Calculated properties

ordered W0.5Mo0.5O3 [Pm] was studied in rev-vdW-DF2, where its relative energy vs. the P21/m ordering with 0% heteroatomic pairs equals -1.558 meV/atom.